Calculations on NbSi [Cmmm] with r²SCAN yield an atomic volume of 15.7 Å³/atom.
With GGA-PBEsol, we obtain for IrIn3 [P42/mnm] an E_f of -0.12 eV/atom.